Q: What does DFT-r2SCAN give for CuRhBa3 in P21/m, No. 11?
A: The single-crystal elastic constant C11 is 37.5 GPa, the single-crystal elastic constant C12 is 8.4 GPa, the single-crystal elastic constant C13 is 6.3 GPa, the single-crystal elastic constant C22 is 44.5 GPa, the single-crystal elastic constant C23 is 12.5 GPa and the single-crystal elastic constant C33 is 22.7 GPa.

Task: estimate the DFT-r2SCAN result for ZnIrCa6 in Amm2, No. 38.
Answer: single-crystal elastic constant C44 18.5 GPa, single-crystal elastic constant C55 12.5 GPa and single-crystal elastic constant C66 20.5 GPa

Task: estimate the DFT-r2SCAN result for Sc8C2N3 in C2/m.
Answer: single-crystal elastic constant C11 275 GPa, single-crystal elastic constant C12 66.0 GPa, single-crystal elastic constant C13 49.2 GPa, single-crystal elastic constant C22 269 GPa, single-crystal elastic constant C23 50.9 GPa and single-crystal elastic constant C33 244 GPa

Q: What does r2SCAN+U give for Co2NiBaF8 in P-1, No. 2?
A: The single-crystal elastic constant C45 is 6.4 GPa, the single-crystal elastic constant C46 is 3.0 GPa and the single-crystal elastic constant C56 is 6.2 GPa.

Q: What does DFT-r2SCAN give for Sn4Ni2Sr3 in C2/m, No. 12?
A: The single-crystal elastic constant C46 is -2.8 GPa.

Task: estimate the r2SCAN+U result for VPrO3 in P21/c, No. 14.
Answer: single-crystal elastic constant C44 95.3 GPa, single-crystal elastic constant C55 81.3 GPa, single-crystal elastic constant C66 98.3 GPa, single-crystal elastic constant C15 -8.1 GPa, single-crystal elastic constant C25 -2.6 GPa and single-crystal elastic constant C35 8.4 GPa

Q: What does r2SCAN+rVV10 give for AuLa6As5 in C2/m, No. 12?
A: The single-crystal elastic constant C11 is 113 GPa, the single-crystal elastic constant C12 is 40.6 GPa, the single-crystal elastic constant C13 is 54.0 GPa, the single-crystal elastic constant C22 is 115 GPa, the single-crystal elastic constant C23 is 52.9 GPa and the single-crystal elastic constant C33 is 103 GPa.

Q: What does DFT-r2SCAN give for Hf4FeNiP2 in Pm?
A: The single-crystal elastic constant C46 is 12.5 GPa.

Q: What does r2SCAN+rVV10 give for C8H22Br2Si3 in C2/c, No. 15?
A: The single-crystal elastic constant C46 is -0.2 GPa.

Q: What does DFT-r2SCAN give for Sn3ZnBa3 in C2/m, No. 12?
A: The single-crystal elastic constant C46 is -2.3 GPa.

Task: estimate the DFT-r2SCAN result for Al4Ga2Sc3 in C2/m, No. 12.
Answer: single-crystal elastic constant C11 190 GPa, single-crystal elastic constant C12 56.4 GPa, single-crystal elastic constant C13 21.1 GPa, single-crystal elastic constant C22 189 GPa, single-crystal elastic constant C23 53.8 GPa and single-crystal elastic constant C33 183 GPa

Task: estimate the DFT-r2SCAN result for Rh2CaGeSi in I4mm, No. 107.
Answer: single-crystal elastic constant C11 228 GPa, single-crystal elastic constant C12 96.6 GPa, single-crystal elastic constant C13 69.9 GPa, single-crystal elastic constant C33 176 GPa, single-crystal elastic constant C44 67.7 GPa and single-crystal elastic constant C66 108 GPa

Q: What does DFT-r2SCAN give for Ga4La3Si2 in C2/m, No. 12?
A: The single-crystal elastic constant C44 is 68.3 GPa, the single-crystal elastic constant C55 is 54.4 GPa, the single-crystal elastic constant C66 is 67.6 GPa, the single-crystal elastic constant C15 is -18.8 GPa, the single-crystal elastic constant C25 is 1.9 GPa and the single-crystal elastic constant C35 is -12.7 GPa.

Task: estimate the r2SCAN+U result for CsFeF3 in C2/c.
Answer: single-crystal elastic constant C44 16.5 GPa, single-crystal elastic constant C55 26.9 GPa, single-crystal elastic constant C66 24.0 GPa, single-crystal elastic constant C15 -1.9 GPa, single-crystal elastic constant C25 -2.3 GPa and single-crystal elastic constant C35 -3.4 GPa

Task: estimate the DFT-r2SCAN result for Au3Ag7 in C2/m, No. 12.
Answer: single-crystal elastic constant C46 2.6 GPa

Q: What does r2SCAN+U give for CrP2O7 in P21?
A: The single-crystal elastic constant C46 is -21.9 GPa.

Q: What does r2SCAN+rVV10 give for C14H18O10S2 in P-1?
A: The single-crystal elastic constant C24 is -5.2 GPa, the single-crystal elastic constant C25 is -0.9 GPa, the single-crystal elastic constant C26 is 7.8 GPa, the single-crystal elastic constant C34 is -8.0 GPa, the single-crystal elastic constant C35 is 3.4 GPa and the single-crystal elastic constant C36 is 1.6 GPa.

Q: What does r2SCAN+U give for CrMg14CaO16 in Pmmm, No. 47?
A: The single-crystal elastic constant C11 is 282 GPa, the single-crystal elastic constant C12 is 93.3 GPa, the single-crystal elastic constant C13 is 108 GPa, the single-crystal elastic constant C22 is 321 GPa, the single-crystal elastic constant C23 is 88.0 GPa and the single-crystal elastic constant C33 is 268 GPa.

Task: estimate the DFT-r2SCAN result for PtZr5 in Cmmm, No. 65.
Answer: single-crystal elastic constant C44 51.5 GPa, single-crystal elastic constant C55 29.2 GPa and single-crystal elastic constant C66 41.5 GPa

Task: estimate the r2SCAN+rVV10 result for C11H9NO4 in P21.
Answer: single-crystal elastic constant C46 2.4 GPa

Q: What does r2SCAN+rVV10 give for C2H4N2O4 in P-1?
A: The single-crystal elastic constant C45 is 0.8 GPa, the single-crystal elastic constant C46 is -0.1 GPa and the single-crystal elastic constant C56 is 0.7 GPa.

Task: estimate the r2SCAN+rVV10 result for RbCsSiTeS2 in C2/m, No. 12.
Answer: single-crystal elastic constant C44 2.4 GPa, single-crystal elastic constant C55 15.2 GPa, single-crystal elastic constant C66 4.1 GPa, single-crystal elastic constant C15 8.6 GPa, single-crystal elastic constant C25 1.3 GPa and single-crystal elastic constant C35 -4.4 GPa

Q: What does r2SCAN+U give for MnEuO3 in Pnma, No. 62?
A: The single-crystal elastic constant C44 is 96.8 GPa, the single-crystal elastic constant C55 is 65.4 GPa and the single-crystal elastic constant C66 is 106 GPa.

Q: What does r2SCAN+U give for NiMgSi2O6 in C2/c, No. 15?
A: The single-crystal elastic constant C44 is 98.6 GPa, the single-crystal elastic constant C55 is 75.2 GPa, the single-crystal elastic constant C66 is 75.5 GPa, the single-crystal elastic constant C15 is 43.1 GPa, the single-crystal elastic constant C25 is 29.6 GPa and the single-crystal elastic constant C35 is 30.8 GPa.

Q: What does r2SCAN+rVV10 give for C8H8Cu2N8 in P21/c?
A: The single-crystal elastic constant C11 is 47.0 GPa, the single-crystal elastic constant C12 is 21.1 GPa, the single-crystal elastic constant C13 is 45.9 GPa, the single-crystal elastic constant C22 is 40.7 GPa, the single-crystal elastic constant C23 is 28.9 GPa and the single-crystal elastic constant C33 is 62.7 GPa.

Q: What does r2SCAN+rVV10 give for LaSe2 in P21/c, No. 14?
A: The single-crystal elastic constant C46 is 1.2 GPa.

Task: estimate the DFT-r2SCAN result for LaNiGa2 in Cmmm.
Answer: single-crystal elastic constant C11 170 GPa, single-crystal elastic constant C12 52.1 GPa, single-crystal elastic constant C13 49.2 GPa, single-crystal elastic constant C22 184 GPa, single-crystal elastic constant C23 58.4 GPa and single-crystal elastic constant C33 147 GPa

Q: What does DFT-r2SCAN give for NiPt2Ge in Fmmm, No. 69?
A: The single-crystal elastic constant C44 is 98.7 GPa, the single-crystal elastic constant C55 is 52.8 GPa and the single-crystal elastic constant C66 is 67.4 GPa.

Task: estimate the DFT-r2SCAN result for PtCaF6 in P-31c, No. 163.
Answer: single-crystal elastic constant C11 30.9 GPa, single-crystal elastic constant C12 12.8 GPa, single-crystal elastic constant C13 21.2 GPa, single-crystal elastic constant C33 55.9 GPa, single-crystal elastic constant C44 26.2 GPa and single-crystal elastic constant C15 -8.0 GPa

Q: What does DFT-r2SCAN give for Ta5Al3C in P63/mcm?
A: The single-crystal elastic constant C11 is 364 GPa, the single-crystal elastic constant C12 is 115 GPa, the single-crystal elastic constant C13 is 107 GPa, the single-crystal elastic constant C33 is 399 GPa and the single-crystal elastic constant C44 is 134 GPa.

Q: What does r2SCAN+rVV10 give for Sb3SeS3 in P-1, No. 2?
A: The single-crystal elastic constant C44 is 19.6 GPa, the single-crystal elastic constant C55 is 5.7 GPa, the single-crystal elastic constant C66 is 6.8 GPa, the single-crystal elastic constant C14 is -3.2 GPa, the single-crystal elastic constant C15 is 1.0 GPa and the single-crystal elastic constant C16 is -2.1 GPa.

Q: What does DFT-r2SCAN give for BaSrSi in P4/nmm?
A: The single-crystal elastic constant C11 is 50.8 GPa, the single-crystal elastic constant C12 is 3.6 GPa, the single-crystal elastic constant C13 is 20.2 GPa, the single-crystal elastic constant C33 is 54.7 GPa, the single-crystal elastic constant C44 is 8.2 GPa and the single-crystal elastic constant C66 is 17.7 GPa.